orthorhombic Li8Eu2Nd5Si10 [Cmmm] by PBE+U => formation energy -0.52 eV atom⁻¹
trigonal Hf3Nb3C4 [P3m1], at p = 2.5 GPa by DFT-PBEsol => volume per atom 13.8 Å3/atom
Si3C [Pmn21] by DFT-PBEsol => formation energy 0.14 eV atom⁻¹
tetragonal Zn2SSe [P-4m2] by PET-OMat-S (machine-learned potential) => volume per atom 21.9 Å3/atom
tetragonal NaLaHfSnO6 [I-4], uniaxial strain ∥ [110]: +1.6% by MS2 => theoretical band gap 4.36 eV
tetragonal ZrGeSi2S8 [I-4] by DFT (LDA) (remark: doubtful: it includes the strain energy of another functional's geometry) => formation energy -0.85 eV atom⁻¹
tetragonal In2AlAs3 [I-4m2], uniaxial strain ∥ [110]: -3% by GW (G₀W₀@PBE) => theoretical band gap 0.86 eV
monoclinic InGaP2 [Cm], at p = 1 GPa by HSE06@PBE => theoretical band gap 1.97 eV; vs experiment: InGaP2 (phase not stated) at ambient pressure: band gap 1.8 eV
2H-copper(I) aluminate [P63/mmc], -1.2% biaxial strain parallel to (0001) by GW (G₀W₀@PBE) => theoretical lowest direct band-gap energy E_dir 2.953 eV
rutile-type nickel difluoride by B3LYP => theoretical lowest direct band-gap energy E_dir 5.618 eV, highest spin moment of any atom 1.755 μB; vs experiment: band gap 9.0 eV, ordered moment 2 μB (tetragonal, for Ni, 23 K)
CuV2S4 [Fd-3m], at 3 GPa by DFT-PBEsol (remark: doubtful: the run may have ended in a false, metastable or unconverged electronic or spin state) => total magnetic moment per atom 0.34 μ_B/atom
hexagonal pearl ash, uniaxial strain ∥ [0001]: +3% by HSE06@PBE => theoretical lowest direct band-gap energy E_dir 4.956 eV
hexagonal TaNbC2 [P-6], +2.4% biaxial (0001) strain at constant perpendicular cell length by DFT-PBEsol => electronic density of states near the Fermi level (within about 0.4 eV) 0.558 states/eV per atom, strain energy per atom 22.91 meV/atom, average in-plane normal stress (+ tensile, − compressive) 12.16 GPa
orthorhombic CoCu [Cmmm] by EAM (force field) (remark: without LO-TO splitting) => highest optical phonon frequency at Γ 301 cm-1
Sn2GeSi5 [Cm] by DFT-PBEsol => volume per atom 23.5 Å3/atom
orthorhombic Ga2SbAs [Pmn21] by DFT (r2SCAN) => mass per unit volume 5.429 g cm⁻³, mean NN distance 2.500 Å, lattice constant a 4.182 Å, cell parameter along the b axis 8.367 Å, unit-cell edge length c 5.876 Å, average Sb-site bond length (4 nearest neighbors) 2.634 Å
hexagonal ScCo3P2 [P6/mmm], strained +3.6% in shear between [1-100] and [0001] by DFT (r2SCAN) => electronic density of states near the Fermi level (within about 0.2 eV) 0.485 states/eV per atom, spin polarisation in the vicinity of the Fermi level 18.96 %, highest spin moment of any atom 0.041 μB
monoclinic PtNi3Si4 [Pm], -0.8% biaxial strain parallel to (001) by PW91 => electronic density of states near the Fermi level (within about 0.4 eV) 0.280 states/eV per atom
orthorhombic Nb2CN [Imm2] by PET-OMat-S (machine-learned potential) => formation energy -0.71 eV atom⁻¹
trigonal InAlPAs [P3m1] by DFT-PBE => lowest ω_opt(Γ) (< 0 if imaginary) 66.03 cm-1
PtFeNi6 [Fm-3m], -0.75% biaxial strain in the (001) plane by DFT-PBEsol => electronic density of states near the Fermi level (within about 0.2 eV) 1.140 states/eV per atom, spin polarisation in the vicinity of the Fermi level -67.89 %, highest spin moment of any atom 2.960 μB, strain energy per atom 1.243 meV/atom, average in-plane normal stress (+ tensile, − compressive) -2.312 GPa
trigonal Cd4Hg2S3Se3 [P-3m1] by RPBE => theoretical band gap 0.00 eV
Si3GeSn2 [I-4m2], at 2 GPa by DFT-PBEsol => lowest ω_opt(Γ) (< 0 if imaginary) 59.27 cm-1
beta-moly disilicide, +1% biaxial strain parallel to (0001) by HSEsol => theoretical band gap 0.54 eV
monoclinic PtIrGeSi [Pm] by SevenNet-l3i5 (machine-learned potential) => Hill-averaged shear modulus GH 32.94 GPa, polycrystalline Young's modulus (Hill) 92.56 GPa
trigonal C3Si [P3m1] by DFT-PBE => formation energy 0.43 eV atom⁻¹
tetragonal InSc3N4 [P4/mmm] by DFT-PBE => formation energy -1.33 eV atom⁻¹
trigonal Ta2Se3Te [P3m1] by PBE+D3(BJ) => volume per atom 22.0 Å3/atom
rhombohedral MgZn3SnO6 [R3m] by SevenNet-l3i5 (machine-learned potential) => Hill-averaged shear modulus GH 42.78 GPa, polycrystalline Young's modulus (Hill) 115.6 GPa, C11 210.8 GPa, C12 128.9 GPa, C13 94.76 GPa, C33 144.2 GPa
rhombohedral CaFe4O8 [R-3m] by DFT-PBE => electronic density of states near the Fermi level (within about 0.4 eV) 0.611 states/eV per atom, spin polarisation in the vicinity of the Fermi level -99.62 %, highest spin moment of any atom 1.437 μB
IrCo2Ag [P3m1] by DFT (LDA) (remark: doubtful: it includes the strain energy of another functional's geometry) => formation energy 0.29 eV atom⁻¹
orthorhombic TaSiCSn [Pmm2], uniaxial strain ∥ [001]: -1.5% by PET-MAD-S 1.6 (machine-learned potential) => volume per atom 16.7 Å3/atom